Relaxed structures from a DFT study of Mg on Al's site at the Al core of the 30° Shockley partial in AlSb (F-43m)

They can include metastable forms and reference structures, such as a clean host or a free molecule. Learned potentials proposed many of the starting structures, and made any amorphous part.

The defect in the dipole's cell (Al287MgSb288, charge +1), relaxed in r2SCAN:
576
Lattice="23.3494 -21.4254 1.0394 22.1577 21.4254 -0.9375 0 0 17.4789" pbc="T T T"
Sb 13.61 10.246 -0.394
Al 16.152 11.126 -0.262
Al 31.291 11.143 -0.324
Sb 18.728 6.685 -0.206
Sb 26.308 6.672 -0.165
Al 21.256 7.566 -0.168
Al 28.82 7.563 -0.226
Sb 21.226 10.24 -0.189
Sb 28.786 10.233 -0.237
Al 23.75 11.126 -0.183
Sb 16.18 13.808 -0.24
Sb 23.751 13.801 -0.151
Al 18.718 14.698 -0.162
Al 26.269 14.692 -0.182
Sb 23.87 3.108 -0.075
Al 18.799 4.014 -0.13
Al 26.381 4 -0.099
Sb 18.785 17.377 -0.075
Sb 26.296 17.367 -0.104
Al 21.326 18.284 -0.047
Sb 14.117 -0.486 0.138
Sb 21.495 -0.449 0.074
Al 24.007 0.438 0.065
Al 16.572 0.459 0.054
Al 21.648 -3.119 0.192
Al 14.14 -3.167 0.299
Al 29.271 -3.124 0.276
Sb 31.911 -7.568 0.432
Sb 34.477 -3.914 0.44
Al 11.682 -6.864 0.496
Al 34.442 -6.623 0.536
Sb 11.71 -4.235 0.505
Sb 9.133 -7.628 0.642
Al 6.641 -3.147 0.767
Al 37.077 -3.145 0.856
Sb 6.696 -0.455 0.926
Al 4.248 0.488 1.035
Sb 37.457 -0.519 1.164
Sb 44.898 -0.46 1.158
Al 42.399 0.45 1.217
Sb 4.608 3.143 1.312
Al 7.177 4.01 1.39
Mg 35.079 0.691 1.529
Sb 7.236 6.689 1.495
Al 37.617 4.141 1.562
Sb 37.647 6.79 1.631
Al 9.788 7.542 1.705
Sb 12.44 3.073 1.827
Sb 35.116 3.376 1.797
Al 32.587 7.623 1.817
Sb 32.568 10.283 1.839
Al 12.34 11.16 1.768
Sb 14.91 6.681 1.873
Sb 17.428 10.244 1.937
Sb 10.435 -0.668 1.993
Al 14.968 4.004 1.958
Al 30.144 4.019 2.007
Sb 22.523 6.674 2.025
Sb 30.092 6.691 1.953
Al 17.446 7.567 1.965
Al 25.043 7.561 2.017
Sb 25.009 10.233 1.999
Al 19.96 11.129 1.993
Al 27.526 11.119 1.955
Sb 19.976 13.806 2.024
Sb 27.518 13.789 1.985
Al 22.504 14.698 2.044
Sb 20.075 3.116 2.078
Sb 27.649 3.107 2.092
Al 22.595 4.002 2.095
Sb 22.558 17.375 2.13
Al 25.082 18.283 2.109
Sb 25.312 -0.456 2.248
Al 27.824 0.437 2.224
Al 22.927 -17.388 2.344
Sb 32.767 -0.487 2.288
Sb 17.731 -0.448 2.298
Al 12.82 0.448 2.254
Al 20.237 0.448 2.255
Sb 20.406 -18.295 2.373
Sb 22.992 -14.713 2.432
Al 25.52 -13.825 2.447
Sb 22.932 -4.009 2.384
Al 17.877 -3.12 2.407
Al 25.453 -3.127 2.396
Al 17.998 -13.773 2.487
Sb 17.987 -11.109 2.525
Sb 25.542 -11.149 2.482
Al 28.074 -10.269 2.534
Al 20.504 -10.233 2.479
Sb 20.474 -7.563 2.465
Sb 28.062 -7.593 2.508
Al 15.419 -6.702 2.547
Al 22.994 -6.681 2.453
Sb 15.376 -4.028 2.498
Sb 30.554 -4.04 2.499
Al 30.594 -6.713 2.592
Al 10.397 -3.281 2.616
Al 33.076 -3.117 2.558
Sb 33.162 -11.187 2.696
Al 12.934 -10.281 2.669
Sb 12.919 -7.62 2.707
Sb 35.708 -7.567 2.753
Al 7.87 -6.752 2.838
Sb 7.883 -4.089 2.9
Al 38.26 -6.726 2.981
Al 8.161 0.459 2.995
Sb 38.318 -4.046 3.063
Al 40.874 -3.144 3.155
Sb 3.082 -0.461 3.229
Al 0.592 0.46 3.287
Sb 41.109 -0.465 3.382
Al 38.627 0.476 3.374
Sb 8.501 3.083 3.559
Sb 38.805 3.147 3.709
Al 36.373 7.615 3.842
Al 11.079 3.909 3.945
Sb 11.074 6.612 3.92
Al 33.829 4.154 3.974
Sb 33.839 6.799 4.009
Al 13.608 7.548 4.035
Sb 13.61 10.243 3.978
Al 31.303 11.148 4.037
Al 28.824 7.575 4.14
Sb 28.793 10.245 4.131
Al 16.15 11.127 4.112
Sb 16.173 13.812 4.139
Sb 16.256 3.114 4.184
Sb 31.389 3.138 4.209
Al 18.791 4.002 4.243
Sb 18.723 6.676 4.165
Sb 26.314 6.675 4.2
Al 21.252 7.562 4.202
Sb 21.228 10.237 4.18
Al 23.753 11.127 4.187
Sb 23.764 13.804 4.217
Al 18.712 14.697 4.21
Al 26.285 14.698 4.186
Sb 23.872 3.11 4.289
Al 26.379 4.003 4.266
Sb 18.77 17.377 4.298
Sb 26.34 17.378 4.262
Al 21.308 18.281 4.325
Sb 21.534 -0.453 4.428
Al 24.036 0.44 4.415
Al 16.408 0.451 4.45
Al 31.514 0.47 4.398
Sb 24.167 -18.289 4.525
Al 26.704 -17.385 4.545
Sb 29.036 -0.465 4.465
Al 19.165 -17.384 4.575
Sb 26.779 -14.711 4.637
Al 21.737 -13.815 4.626
Sb 24.257 -7.577 4.647
Sb 19.149 -4.016 4.588
Sb 26.73 -4.022 4.605
Al 21.659 -3.124 4.56
Al 29.259 -3.136 4.65
Sb 13.879 -0.468 4.563
Sb 19.217 -14.706 4.66
Al 29.318 -13.83 4.709
Sb 21.751 -11.139 4.662
Sb 29.353 -11.149 4.733
Al 24.276 -10.253 4.664
Al 16.719 -10.249 4.723
Sb 16.695 -7.581 4.716
Al 19.208 -6.688 4.652
Al 26.786 -6.699 4.68
Al 14.098 -3.137 4.672
Sb 14.211 -11.156 4.821
Sb 31.903 -7.575 4.804
Sb 34.448 -3.944 4.808
Al 31.894 -10.269 4.858
Al 11.623 -6.691 4.873
Al 34.438 -6.65 4.91
Sb 11.59 -3.995 4.888
Sb 9.127 -7.611 5.009
Al 6.708 -3.154 5.131
Al 37.019 -3.144 5.232
Sb 6.976 -0.472 5.236
Al 4.448 0.455 5.366
Sb 44.812 -0.461 5.54
Sb 37.328 -0.459 5.558
Al 42.317 0.458 5.604
Sb 4.64 3.127 5.671
Al 7.197 4.002 5.74
Al 37.635 4.099 5.94
Sb 7.248 6.683 5.852
Sb 37.624 6.756 6.015
Al 35.062 0.724 6.091
Al 9.795 7.542 6.069
Al 12.342 11.161 6.139
Sb 12.401 3.047 6.22
Sb 35.097 3.326 6.172
Sb 14.899 6.662 6.248
Al 32.572 7.638 6.208
Sb 32.562 10.294 6.212
Al 14.947 3.979 6.337
Sb 30.08 6.699 6.325
Al 17.438 7.555 6.335
Sb 17.426 10.234 6.304
Al 27.525 11.113 6.327
Sb 20.082 3.115 6.444
Al 30.12 4.03 6.385
Sb 22.527 6.672 6.393
Al 25.045 7.558 6.384
Sb 25.009 10.229 6.368
Al 19.96 11.124 6.36
Sb 19.979 13.802 6.388
Sb 27.514 13.782 6.36
Al 22.508 14.697 6.407
Sb 27.63 3.109 6.464
Al 22.601 4.001 6.464
Sb 22.567 17.374 6.485
Al 25.091 18.288 6.461
Sb 17.761 -0.454 6.599
Sb 25.262 -0.464 6.632
Sb 32.803 -0.464 6.631
Al 20.26 0.447 6.588
Al 27.755 0.438 6.618
Al 22.913 -17.385 6.718
Sb 20.386 -18.291 6.75
Sb 22.985 -14.71 6.804
Al 25.514 -13.816 6.819
Sb 20.465 -7.573 6.842
Al 22.985 -6.69 6.827
Sb 15.378 -4.035 6.839
Sb 22.921 -4.017 6.76
Al 17.879 -3.125 6.761
Al 25.441 -3.134 6.77
Al 12.669 0.43 6.806
Al 17.982 -13.796 6.862
Sb 17.975 -11.128 6.901
Sb 25.543 -11.14 6.853
Al 28.077 -10.26 6.907
Al 20.493 -10.245 6.853
Sb 28.071 -7.581 6.881
Al 15.424 -6.707 6.902
Sb 30.567 -4.012 6.875
Al 12.932 -10.286 7.004
Sb 12.922 -7.626 7.001
Al 30.606 -6.697 6.966
Al 33.112 -3.133 6.953
Sb 33.165 -11.187 7.066
Sb 35.708 -7.566 7.129
Al 7.865 -6.763 7.217
Al 10.374 -3.277 7.19
Sb 7.863 -4.104 7.306
Al 38.251 -6.697 7.35
Sb 38.292 -4.005 7.443
Al 40.859 -3.137 7.526
Sb 3.121 -0.453 7.516
Al 8.008 0.488 7.548
Al 0.623 0.461 7.594
Sb 10.373 -0.661 7.807
Sb 41.014 -0.453 7.765
Al 38.507 0.49 7.883
Sb 8.466 3.115 7.949
Sb 38.783 3.153 8.121
Al 36.361 7.63 8.225
Al 11.058 3.925 8.327
Sb 11.066 6.623 8.293
Sb 13.611 10.245 8.348
Al 33.822 4.112 8.415
Sb 33.84 6.769 8.369
Al 13.605 7.551 8.405
Al 31.289 11.144 8.41
Sb 18.731 6.681 8.533
Al 28.816 7.565 8.521
Sb 21.228 10.238 8.548
Sb 28.785 10.234 8.504
Al 16.152 11.131 8.474
Sb 16.179 13.816 8.493
Sb 16.278 3.114 8.55
Sb 31.366 3.144 8.574
Al 18.802 4.01 8.609
Al 26.376 4.001 8.648
Sb 26.305 6.672 8.575
Al 21.258 7.564 8.57
Al 23.752 11.124 8.556
Sb 23.754 13.799 8.586
Al 18.72 14.699 8.571
Al 26.271 14.69 8.556
Sb 26.299 17.365 8.632
Sb 23.866 3.106 8.666
Sb 18.786 17.378 8.652
Al 21.327 18.285 8.683
Sb 21.488 -0.452 8.812
Sb 29.036 -0.464 8.804
Al 23.998 0.436 8.804
Al 16.574 0.458 8.793
Al 31.51 0.485 8.776
Sb 24.176 -18.289 8.882
Al 26.713 -17.387 8.898
Al 21.645 -3.122 8.932
Sb 14.12 -0.487 8.877
Al 19.151 -17.386 8.955
Sb 19.209 -14.71 9.035
Sb 26.783 -14.712 8.996
Al 21.731 -13.818 8.998
Sb 21.75 -11.142 9.033
Al 24.275 -10.255 9.036
Sb 24.258 -7.58 9.017
Al 19.194 -6.685 9.025
Sb 19.131 -4.012 8.961
Sb 26.729 -4.022 8.974
Al 14.141 -3.168 9.038
Al 29.254 -3.132 9.028
Al 29.326 -13.839 9.072
Sb 29.356 -11.154 9.101
Al 16.707 -10.247 9.095
Sb 16.678 -7.576 9.089
Al 26.786 -6.698 9.051
Sb 14.188 -11.129 9.191
Al 31.896 -10.268 9.226
Sb 31.905 -7.572 9.177
Al 11.682 -6.864 9.235
Sb 11.711 -4.236 9.244
Sb 34.463 -3.934 9.203
Al 34.439 -6.64 9.284
Sb 9.133 -7.627 9.378
Al 6.643 -3.147 9.503
Al 37.024 -3.066 9.634
Sb 6.702 -0.455 9.659
Al 4.256 0.489 9.765
Sb 44.878 -0.457 9.872
Al 42.374 0.454 9.926
Sb 37.161 -0.393 10.042
Sb 4.612 3.144 10.048
Al 7.18 4.011 10.129
Sb 7.239 6.69 10.234
Al 37.574 4.094 10.345
Sb 37.618 6.752 10.387
Al 9.79 7.544 10.445
Al 12.343 11.162 10.51
Sb 12.441 3.073 10.567
Sb 35.068 3.269 10.57
Sb 14.911 6.68 10.613
Al 32.572 7.641 10.565
Sb 32.562 10.296 10.576
Sb 10.436 -0.668 10.732
Al 14.969 4.004 10.697
Sb 30.086 6.689 10.699
Al 17.448 7.566 10.701
Sb 17.43 10.242 10.669
Sb 25.009 10.233 10.739
Al 19.962 11.129 10.729
Al 27.525 11.119 10.698
Sb 27.517 13.79 10.725
Sb 20.076 3.115 10.819
Sb 27.644 3.11 10.839
Al 22.597 4.001 10.839
Al 30.143 4.016 10.79
Sb 22.523 6.674 10.766
Al 25.042 7.56 10.759
Sb 19.978 13.806 10.757
Al 22.506 14.698 10.779
Al 25.085 18.283 10.842
Sb 22.561 17.375 10.86
Sb 25.287 -0.46 10.993
Sb 32.73 -0.457 10.95
Sb 17.732 -0.448 11.039
Al 12.822 0.448 10.994
Al 20.239 0.448 10.997
Al 27.789 0.439 10.985
Sb 20.399 -18.295 11.112
Al 22.922 -17.387 11.08
Sb 22.924 -4.015 11.125
Al 17.877 -3.12 11.147
Al 25.444 -3.131 11.141
Sb 22.99 -14.713 11.171
Al 17.973 -13.796 11.235
Al 25.519 -13.823 11.186
Sb 25.543 -11.147 11.222
Al 20.493 -10.244 11.22
Sb 20.467 -7.572 11.206
Sb 28.067 -7.586 11.25
Al 22.987 -6.688 11.194
Sb 15.376 -4.028 11.238
Sb 30.556 -4.019 11.247
Sb 17.975 -11.128 11.266
Al 28.076 -10.264 11.274
Al 15.419 -6.702 11.287
Al 30.599 -6.698 11.337
Al 33.08 -3.091 11.312
Sb 33.165 -11.185 11.437
Al 12.933 -10.28 11.411
Sb 12.919 -7.619 11.446
Al 10.397 -3.281 11.354
Al 35.049 0.728 11.377
Sb 35.716 -7.565 11.496
Al 7.868 -6.749 11.575
Sb 7.882 -4.087 11.638
Al 38.264 -6.705 11.708
Al 8.16 0.458 11.735
Sb 38.328 -4.023 11.786
Al 40.89 -3.142 11.886
Sb 3.09 -0.46 11.952
Al 0.603 0.463 11.997
Sb 41.148 -0.47 12.097
Al 38.654 0.415 12.172
Sb 8.501 3.082 12.299
Sb 38.806 3.11 12.467
Al 36.366 7.622 12.595
Al 11.078 3.908 12.684
Sb 11.074 6.612 12.659
Sb 33.828 6.829 12.743
Sb 13.611 10.243 12.718
Al 33.867 4.191 12.772
Al 13.609 7.548 12.774
Al 16.153 11.124 12.842
Al 31.297 11.16 12.775
Sb 16.256 3.114 12.924
Sb 18.723 6.677 12.904
Sb 26.313 6.676 12.943
Al 21.252 7.564 12.943
Al 28.824 7.574 12.888
Sb 21.227 10.24 12.919
Sb 28.792 10.245 12.873
Al 23.752 11.129 12.927
Sb 16.18 13.805 12.859
Al 18.717 14.694 12.945
Al 26.283 14.701 12.926
Sb 23.874 3.111 13.034
Sb 31.428 3.115 12.953
Al 18.791 4.003 12.983
Al 26.383 4.004 13.017
Sb 23.762 13.807 12.956
Sb 18.782 17.37 13.029
Sb 26.336 17.38 13.001
Al 21.317 18.28 13.057
Sb 21.533 -0.452 13.174
Sb 29.031 -0.459 13.2
Al 24.033 0.441 13.168
Al 31.529 0.424 13.166
Al 16.409 0.451 13.19
Sb 24.17 -18.286 13.256
Al 19.151 -17.388 13.314
Al 26.706 -17.383 13.279
Sb 19.149 -4.015 13.328
Sb 26.729 -4.023 13.346
Al 21.658 -3.123 13.301
Sb 13.88 -0.467 13.303
Sb 19.215 -14.711 13.4
Sb 26.782 -14.707 13.374
Al 21.734 -13.816 13.364
Al 29.322 -13.825 13.448
Sb 21.75 -11.14 13.401
Al 24.275 -10.253 13.403
Sb 24.257 -7.578 13.387
Al 19.208 -6.687 13.393
Al 26.786 -6.697 13.421
Al 14.098 -3.136 13.412
Al 29.254 -3.125 13.4
Sb 29.358 -11.142 13.472
Al 16.72 -10.247 13.464
Sb 16.696 -7.579 13.456
Sb 31.915 -7.561 13.543
Sb 34.484 -3.91 13.546
Sb 14.213 -11.15 13.561
Al 31.899 -10.257 13.596
Al 11.623 -6.687 13.612
Al 34.449 -6.619 13.644
Sb 11.589 -3.992 13.627
Sb 9.124 -7.602 13.747
Al 6.705 -3.154 13.871
Al 37.074 -3.104 13.974
Sb 6.97 -0.472 13.974
Al 35.129 0.732 14.007
Al 4.44 0.456 14.103
Sb 44.863 -0.464 14.257
Al 42.385 0.462 14.304
Sb 37.459 -0.472 14.387
Sb 4.638 3.128 14.409
Al 7.195 4.002 14.479
Sb 7.248 6.683 14.591
Al 37.617 4.094 14.678
Sb 37.634 6.754 14.754
Al 9.795 7.543 14.807
Sb 35.125 3.255 14.898
Al 32.563 7.664 14.937
Sb 32.558 10.314 14.948
Al 12.341 11.167 14.876
Sb 12.4 3.048 14.959
Sb 14.898 6.662 14.987
Sb 17.425 10.237 15.042
Al 14.945 3.98 15.076
Al 30.154 4.009 15.123
Sb 22.526 6.675 15.134
Sb 30.086 6.686 15.064
Al 17.437 7.557 15.074
Al 25.045 7.56 15.126
Sb 25.008 10.232 15.108
Al 19.958 11.126 15.101
Al 27.525 11.116 15.067
Sb 19.977 13.804 15.13
Sb 27.511 13.785 15.1
Al 22.505 14.7 15.148
Sb 20.081 3.117 15.185
Sb 27.65 3.111 15.206
Al 22.6 4.003 15.205
Sb 22.563 17.377 15.228
Al 25.088 18.289 15.203
Sb 17.761 -0.452 15.341
Sb 32.992 -0.379 15.313
Al 20.26 0.45 15.332
Sb 25.278 -0.46 15.379
Al 27.777 0.44 15.365
Sb 20.399 -18.287 15.479
Al 22.92 -17.381 15.451
Sb 22.993 -14.706 15.54
Sb 22.925 -4.014 15.501
Al 17.879 -3.122 15.501
Al 25.444 -3.13 15.511
Al 12.666 0.43 15.546
Al 17.984 -13.791 15.601
Al 25.519 -13.81 15.557
Sb 17.98 -11.123 15.64
Sb 25.549 -11.134 15.59
Al 28.083 -10.251 15.645
Al 20.497 -10.241 15.592
Sb 20.468 -7.569 15.581
Sb 28.083 -7.571 15.618
Al 15.425 -6.703 15.64
Al 22.988 -6.686 15.566
Sb 15.379 -4.032 15.578
Sb 30.597 -3.989 15.607
Al 12.932 -10.277 15.742
Sb 12.923 -7.619 15.739
Al 30.618 -6.675 15.702
Al 33.13 -3.044 15.661
Sb 33.166 -11.186 15.802
Sb 35.711 -7.56 15.863
Al 10.371 -3.276 15.93
Al 7.864 -6.762 15.96
Sb 7.861 -4.103 16.048
Al 38.267 -6.727 16.078
Sb 38.334 -4.054 16.153
Al 40.887 -3.142 16.261
Sb 3.121 -0.452 16.26
Al 0.623 0.462 16.34
Al 8 0.486 16.29
Sb 10.368 -0.66 16.547
Sb 41.179 -0.47 16.48
Al 38.715 0.469 16.556
Sb 8.462 3.114 16.689
Sb 38.818 3.147 16.839
Al 36.366 7.644 16.95
Sb 11.064 6.623 17.032
Al 11.055 3.924 17.066
Al 33.868 4.138 17.098
Sb 33.844 6.791 17.079
Al 13.603 7.552 17.144
Sb 16.276 3.115 17.29
Sb 31.417 3.129 17.313
Sb 29.109 -0.453 17.53
Al 31.621 0.455 17.489
Sb 24.175 -18.288 17.621
Al 26.713 -17.387 17.638
Al 19.167 -17.379 17.688
Sb 26.784 -14.711 17.735
Al 21.743 -13.811 17.735
Sb 19.134 -4.007 17.7
Sb 26.742 -4.015 17.71
Sb 19.226 -14.703 17.769
Al 29.327 -13.838 17.81
Sb 29.359 -11.152 17.839
Sb 21.758 -11.136 17.771
Al 16.712 -10.239 17.831
Al 24.281 -10.249 17.773
Sb 16.682 -7.569 17.828
Sb 24.265 -7.574 17.755
Al 19.197 -6.68 17.763
Al 26.793 -6.691 17.786
Sb 14.193 -11.116 17.927
Al 31.898 -10.264 17.963
